Computed values

At the PBEsol at r2SCAN's lattice level, Al on Si's site next to a vacancy of O in HfSiO4 (I41/amd) (charge 0, Cs symmetry, local vibrational mode: the highest of 2, in a phonon gap) (remark: its lab check passed, but had no case like this) shows a harmonic frequency of 818 cm-1.